Simulation summary

a three-N-backbonded Ga dangling bond plus CH3 near the interface between Si3N4 and the polar faces of GaN (0.6 Å into the GaN from interface 1, the Ga face, (0001), of GaN against Si3N4) was studied in hybrid DFT (HSE06) (remark: one site in one model; the defect moves or rebonds away from this site; the site was built around H, so may be tight; a lower structure may be missing; its depth differs with its charge; not checked against measurements), where its Eb (positive = bound) vs. free CH3 radical, EF = E_CBM of GaN equals 0.52 eV.

an O dangling bond (backed by one Si) with added CH3 near the interface of SiO2 on Si0.75Ge0.25(001) strained to Si (5.4 Å into the amorphous SiO2 from interface 1) was studied in hybrid DFT (HSE06) (remark: one site in one model; the site was built around H, so may be tight; a lower structure may be missing; not checked against measurements), where its E_bind (> 0 for bound) with respect to free CH3•, EF at VBM(Si0.75Ge0.25) equals 3.72 eV, its binding energy (positive if bound) relative to a free CH3 radical, Fermi level at mid-gap of Si0.75Ge0.25 equals 3.26 eV and its Eb (positive = bound) vs. free CH3 radical, EF = E_CBM of Si0.75Ge0.25 equals 2.81 eV.